Simulation summary

LaSnSbS6 (#149) / MACE-MPA-0 (machine-learned potential) / formation enthalpy: -0.6 eV atom⁻¹
Cr2NiAu3Pd2 (#69) / r²SCAN / energy of mixing ΔE_mix (reference states: CrAu2Pd and CrNi2Pd, both in space group P4/mmm): 45.19 meV/atom / ν (Hill average): 0.336 / vL (polycrystal): 4.175 km/s / transverse elastic wave velocity in the polycrystal: 2.073 km/s / Debye temperature ΘD from the average sound velocity: 278.9 K
NaScOsH6 (F-43m), at 8 GPa / r²SCAN (remark: without LO-TO splitting) / highest Γ-point phonon frequency: 2096 cm-1
Be2CdZn2Te5 (#119) / HSEsol / minimum optical phonon frequency ω_min at the Γ point (imaginary modes negative): 35.89 cm-1
NaSrP (#216) / PET-MAD-S 1.6 (machine-learned potential) / volume: 29 Å3/atom
Ga2Al2B2Sb5P (#5) / DFT-LDA / formation enthalpy: 0.1 eV atom⁻¹
GaInS3 (Cmc21) / rVV10 / volume: 23 Å3/atom
CdSnSiO5 (C2/c), at 16 GPa / HSE / a: 6.374 Å / unit cell dimension b: 8.602 Å / c lattice constant: 6.938 Å / crystal density: 6.414 g cm⁻³ / mean NN distance: 1.756 Å / shortest Si nearest-neighbour distance: 1.612 Å
Ca6Te2Se3 (#12) / MACE-MPA-0 (machine-learned potential) / GH: 15.18 GPa / Hill-averaged Young's modulus: 38.69 GPa / ν (Hill average): 0.274 / vL (polycrystal): 3.676 km/s / transverse elastic wave velocity in the polycrystal: 2.050 km/s / Debye temperature ΘD from the average sound velocity: 217.2 K
ScPt5P (P4/mmm) / optB88-vdW / density of states N(E) averaged over approximately EF ± 0.2 eV: 0.245 states/eV per atom
LaMnSi3 (I4mm) / HSE / volume: 17 Å3/atom
Ag2AuIn (F-43m) / HSEsol (remark: doubtful) / average electron speed at the Fermi level: 15.27 10⁵ m/s